{"compound": "Y2ScZnO", "space_group": "P4/mmm", "method": "r²SCAN", "Y 4d projected DOS at the Fermi level (states/eV per Y atom)": 0.61, "Sc 3d projected DOS at the Fermi level (states/eV per Sc atom)": 0.83, "Zn 3d projected DOS at the Fermi level (states/eV per Zn atom)": 0.015, "O 2p projected DOS at the Fermi level (states/eV per O atom)": 0.023}
{"compound": "Sc4MgIr2Ga", "space_group": "R-3m", "method": "r²SCAN", "Sc 3d projected DOS at the Fermi level (states/eV per Sc atom)": 0.62, "Ir 5d projected DOS at the Fermi level (states/eV per Ir atom)": 0.23, "Ga 4s projected DOS at the Fermi level (states/eV per Ga atom)": 0.052, "Ga 4p projected DOS at the Fermi level (states/eV per Ga atom)": 0.18}
{"compound": "Ti3PO", "space_group": "Cmcm", "method": "r²SCAN", "Ti 3d projected DOS at the Fermi level (states/eV per Ti atom)": 0.79, "P 3p projected DOS at the Fermi level (states/eV per P atom)": 0.056, "O 2p projected DOS at the Fermi level (states/eV per O atom)": 0.077}
{"compound": "U2Cu2As3O", "space_group": "P4/nmm", "method": "r²SCAN", "U 6d projected DOS at the Fermi level (states/eV per U atom)": 0.17, "U 5f projected DOS at the Fermi level (states/eV per U atom)": 1.37, "Cu 3d projected DOS at the Fermi level (states/eV per Cu atom)": 0.067, "As 4s projected DOS at the Fermi level (states/eV per As atom)": 0.009, "As 4p projected DOS at the Fermi level (states/eV per As atom)": 0.16, "O 2p projected DOS at the Fermi level (states/eV per O atom)": 0.021}
{"compound": "Ti2TaW2Mo4", "space_group": "C2/m", "method": "r²SCAN", "Ti 3d projected DOS at the Fermi level (states/eV per Ti atom)": 0.77, "Ta 5d projected DOS at the Fermi level (states/eV per Ta atom)": 0.41, "W 5d projected DOS at the Fermi level (states/eV per W atom)": 0.53, "Mo 4d projected DOS at the Fermi level (states/eV per Mo atom)": 0.56}
{"compound": "La4FeCl5", "space_group": "C2/m", "method": "r²SCAN+rVV10", "La 5d projected DOS at the Fermi level (states/eV per La atom)": 0.23, "La 4f projected DOS at the Fermi level (states/eV per La atom)": 0.040, "Fe 3d projected DOS at the Fermi level (states/eV per Fe atom)": 0.093, "Cl 3p projected DOS at the Fermi level (states/eV per Cl atom)": 0.005}
{"compound": "Au5Zn4In", "space_group": "P4/mmm", "method": "r²SCAN", "Au 5d projected DOS at the Fermi level (states/eV per Au atom)": 0.054, "Zn 3d projected DOS at the Fermi level (states/eV per Zn atom)": 0.005, "In 5s projected DOS at the Fermi level (states/eV per In atom)": 0.21, "In 5p projected DOS at the Fermi level (states/eV per In atom)": 0.26}
{"compound": "Ca2Rh5ZnP2", "space_group": "P4/mbm", "method": "r²SCAN", "Ca 3d projected DOS at the Fermi level (states/eV per Ca atom)": 0.10, "Rh 4d projected DOS at the Fermi level (states/eV per Rh atom)": 0.29, "Zn 3d projected DOS at the Fermi level (states/eV per Zn atom)": 0.010, "P 3p projected DOS at the Fermi level (states/eV per P atom)": 0.14}
{"compound": "ScRhPtIn", "space_group": "I-4m2", "method": "r²SCAN", "Sc 3d projected DOS at the Fermi level (states/eV per Sc atom)": 0.34, "Rh 4d projected DOS at the Fermi level (states/eV per Rh atom)": 0.22, "Pt 5d projected DOS at the Fermi level (states/eV per Pt atom)": 0.099, "In 5s projected DOS at the Fermi level (states/eV per In atom)": 0.023, "In 5p projected DOS at the Fermi level (states/eV per In atom)": 0.26}
{"compound": "SrRh4Si4", "space_group": "P42/nmc", "method": "r²SCAN", "Sr 4d projected DOS at the Fermi level (states/eV per Sr atom)": 0.38, "Rh 4d projected DOS at the Fermi level (states/eV per Rh atom)": 0.49, "Si 3p projected DOS at the Fermi level (states/eV per Si atom)": 0.29}
{"compound": "SrCu2In", "space_group": "R-3m", "method": "r²SCAN", "Sr 4d projected DOS at the Fermi level (states/eV per Sr atom)": 0.51, "Cu 3d projected DOS at the Fermi level (states/eV per Cu atom)": 0.13, "In 5s projected DOS at the Fermi level (states/eV per In atom)": 0.034, "In 5p projected DOS at the Fermi level (states/eV per In atom)": 0.91}
{"compound": "CaCo2SbN", "space_group": "Cmcm", "method": "r²SCAN", "Ca 3d projected DOS at the Fermi level (states/eV per Ca atom)": 0.060, "Co 3d projected DOS at the Fermi level (states/eV per Co atom)": 0.38, "Sb 5s projected DOS at the Fermi level (states/eV per Sb atom)": 0.004, "Sb 5p projected DOS at the Fermi level (states/eV per Sb atom)": 0.11, "N 2p projected DOS at the Fermi level (states/eV per N atom)": 0.16}
{"compound": "MgNi7As2", "space_group": "I4/mmm", "method": "r²SCAN", "Ni 3d projected DOS at the Fermi level (states/eV per Ni atom)": 0.42, "As 4s projected DOS at the Fermi level (states/eV per As atom)": 0.030, "As 4p projected DOS at the Fermi level (states/eV per As atom)": 0.25}
{"compound": "Y2TiTaSi2", "space_group": "P-4m2", "method": "r²SCAN", "Y 4d projected DOS at the Fermi level (states/eV per Y atom)": 0.54, "Ti 3d projected DOS at the Fermi level (states/eV per Ti atom)": 0.94, "Ta 5d projected DOS at the Fermi level (states/eV per Ta atom)": 0.82, "Si 3p projected DOS at the Fermi level (states/eV per Si atom)": 0.11}
{"compound": "Sc2Mg", "space_group": "I4/mmm", "method": "r²SCAN", "Sc 3d projected DOS at the Fermi level (states/eV per Sc atom)": 0.57}
{"compound": "Sr2AlTe4", "space_group": "P21/m", "method": "r²SCAN+rVV10", "Sr 4d projected DOS at the Fermi level (states/eV per Sr atom)": 0.011, "Al 3p projected DOS at the Fermi level (states/eV per Al atom)": 0.014, "Te 5s projected DOS at the Fermi level (states/eV per Te atom)": 0.005, "Te 5p projected DOS at the Fermi level (states/eV per Te atom)": 0.088}
{"compound": "Ca5As2", "space_group": "P-1", "method": "r²SCAN+rVV10", "Ca 3d projected DOS at the Fermi level (states/eV per Ca atom)": 0.10, "As 4s projected DOS at the Fermi level (states/eV per As atom)": 0.002, "As 4p projected DOS at the Fermi level (states/eV per As atom)": 0.030}
{"compound": "Zr12IrIn3", "space_group": "P4/mmm", "method": "r²SCAN", "Zr 4d projected DOS at the Fermi level (states/eV per Zr atom)": 1.03, "Ir 5d projected DOS at the Fermi level (states/eV per Ir atom)": 0.42, "In 5s projected DOS at the Fermi level (states/eV per In atom)": 0.021, "In 5p projected DOS at the Fermi level (states/eV per In atom)": 0.25}
{"compound": "Li2Mg6Pd", "space_group": "P-3m1", "method": "r²SCAN", "Pd 4d projected DOS at the Fermi level (states/eV per Pd atom)": 0.10}
{"compound": "Pd6AuBi", "space_group": "Fm-3m", "method": "r²SCAN", "Pd 4d projected DOS at the Fermi level (states/eV per Pd atom)": 0.64, "Au 5d projected DOS at the Fermi level (states/eV per Au atom)": 0.12, "Bi 6s projected DOS at the Fermi level (states/eV per Bi atom)": 0.015, "Bi 6p projected DOS at the Fermi level (states/eV per Bi atom)": 0.23}
{"compound": "Ni6IrPd", "space_group": "P4/mmm", "method": "r²SCAN", "Ni 3d projected DOS at the Fermi level (states/eV per Ni atom)": 1.15, "Ir 5d projected DOS at the Fermi level (states/eV per Ir atom)": 0.83, "Pd 4d projected DOS at the Fermi level (states/eV per Pd atom)": 0.55}
{"compound": "Sc3Au2Zn4", "space_group": "C2/m", "method": "r²SCAN", "Sc 3d projected DOS at the Fermi level (states/eV per Sc atom)": 0.84, "Au 5d projected DOS at the Fermi level (states/eV per Au atom)": 0.059, "Zn 3d projected DOS at the Fermi level (states/eV per Zn atom)": 0.009}
{"compound": "Sc4HfZr3", "space_group": "C2/m", "method": "r²SCAN", "Sc 3d projected DOS at the Fermi level (states/eV per Sc atom)": 1.11, "Hf 5d projected DOS at the Fermi level (states/eV per Hf atom)": 1.31, "Zr 4d projected DOS at the Fermi level (states/eV per Zr atom)": 1.45}
{"compound": "Pt8AuB5", "space_group": "C2/m", "method": "r²SCAN", "Pt 5d projected DOS at the Fermi level (states/eV per Pt atom)": 0.15, "Au 5d projected DOS at the Fermi level (states/eV per Au atom)": 0.055, "B 2p projected DOS at the Fermi level (states/eV per B atom)": 0.14}
{"compound": "Ni4Pt5Zn", "space_group": "P4/mmm", "method": "r²SCAN", "Ni 3d projected DOS at the Fermi level (states/eV per Ni atom)": 1.19, "Pt 5d projected DOS at the Fermi level (states/eV per Pt atom)": 0.47, "Zn 3d projected DOS at the Fermi level (states/eV per Zn atom)": 0.011}
{"compound": "Th6Cd23", "space_group": "Fm-3m", "method": "r²SCAN", "Th 6d projected DOS at the Fermi level (states/eV per Th atom)": 0.98, "Th 5f projected DOS at the Fermi level (states/eV per Th atom)": 0.27, "Cd 4d projected DOS at the Fermi level (states/eV per Cd atom)": 0.007}
{"compound": "HfZrTiNiPd3As4", "space_group": "Pm", "method": "r²SCAN", "As 4p projected DOS at the Fermi level (states/eV per As atom)": 0.063}
{"compound": "ZrNb2Al2", "space_group": "P4/mbm", "method": "r²SCAN", "Zr 4d projected DOS at the Fermi level (states/eV per Zr atom)": 0.72, "Nb 4d projected DOS at the Fermi level (states/eV per Nb atom)": 0.88, "Al 3p projected DOS at the Fermi level (states/eV per Al atom)": 0.10}
{"compound": "Pd5ZnAl2", "space_group": "I4/mmm", "method": "r²SCAN", "Pd 4d projected DOS at the Fermi level (states/eV per Pd atom)": 0.25, "Zn 3d projected DOS at the Fermi level (states/eV per Zn atom)": 0.006, "Al 3p projected DOS at the Fermi level (states/eV per Al atom)": 0.38}
{"compound": "Ti6PdC4", "space_group": "Cmcm", "method": "r²SCAN", "Ti 3d projected DOS at the Fermi level (states/eV per Ti atom)": 0.49, "Pd 4d projected DOS at the Fermi level (states/eV per Pd atom)": 0.19, "C 2p projected DOS at the Fermi level (states/eV per C atom)": 0.069}
{"compound": "Sc6Ag5Sn", "space_group": "Immm", "method": "r²SCAN", "Sc 3d projected DOS at the Fermi level (states/eV per Sc atom)": 1.01, "Ag 4d projected DOS at the Fermi level (states/eV per Ag atom)": 0.071, "Sn 5s projected DOS at the Fermi level (states/eV per Sn atom)": 0.018, "Sn 5p projected DOS at the Fermi level (states/eV per Sn atom)": 0.24}
{"compound": "Y4Pd2Zn5", "space_group": "P2/m", "method": "r²SCAN", "Y 4d projected DOS at the Fermi level (states/eV per Y atom)": 0.91, "Pd 4d projected DOS at the Fermi level (states/eV per Pd atom)": 0.12, "Zn 3d projected DOS at the Fermi level (states/eV per Zn atom)": 0.008}